Calculated properties

Q: What does HSE06 give for a complex of substitutional aluminum and substitutional tin in cubic diamond (C) (charge 0, spin 1/2, about Cs symmetry, nucleus: C with 4 C at 1.50 to 1.55 Å, 4.33 Å from the atom with the most spin, mean of 2 alike)?
A: The principal ¹³C hyperfine coupling constant of smallest magnitude is 15.5 MHz, the principal ¹³C hyperfine coupling constant of intermediate magnitude is 15.7 MHz, the largest-magnitude principal value of the ¹³C hyperfine tensor is 20.7 MHz and the core polarisation term of the ¹³C isotropic HFCC is -1.04 MHz.

Q: What does HSE06 give for a complex of an aluminum substitutional on silicon and a magnesium substitutional on silicon in 4H-SiC (P6_3mc, No. 186) (4H polytype, charge 0, spin 3/2, on the hexagonal site of Si and the quasi-cubic site of Si, about Cs symmetry, nucleus: C with 3 Si at 1.85 Å and 1 Al at 1.99 Å, 3.03 Å from the atom with the most spin)?
A: The principal ¹³C hyperfine coupling constant of smallest magnitude is 3.08 MHz, the principal ¹³C hyperfine coupling constant of intermediate magnitude is 3.25 MHz, the largest-magnitude principal value of the ¹³C hyperfine tensor is 10.6 MHz and the core polarisation term of the ¹³C isotropic HFCC is -2.72 MHz.